Ga2PN (space group #115) by DFT (LDA) -> atomic volume 15.1 A^3/atom
SnGeO4 (space group P-421m) by SevenNet-l3i5 (machine-learned potential) -> atomic volume 11.2 A^3/atom